Computed values

Sn4HgSe5 (space group I4/mmm) | GGA-PBEsol | ΔH_f -0.4 eV atom⁻¹
Zn6SSe2Te3 (space group Pm) | PET-OMAD-S (machine-learned potential) | ΔH_f -0.5 eV atom⁻¹
Hf5ZrSe3 (space group R3) | rVV10 | ΔH_f -0.7 eV atom⁻¹
HfTaNbWSi2 (space group Amm2, orthorhombic) | GGA-PBEsol | ΔH_f -0.5 eV atom⁻¹
Ba3WN3 (barium tungsten nitride) (space group Cmcm, orthorhombic) | HSE06 hybrid DFT (remark: doubtful: it includes the strain energy of another functional's geometry) | ΔH_f -0.7 eV atom⁻¹
YPd2Zn (space group P63/mmc) | GGA-PBEsol | ΔH_f -0.8 eV atom⁻¹
intermetallic RhGa2Al6 (space group P-62m, hexagonal) | SCAN (remark: doubtful: it includes the strain energy of another functional's geometry) | ΔH_f -0.3 eV atom⁻¹
Al3GaS4Te2 (space group Cm) | DFT-LDA (remark: doubtful: it includes the strain energy of another functional's geometry) | ΔH_f -0.8 eV atom⁻¹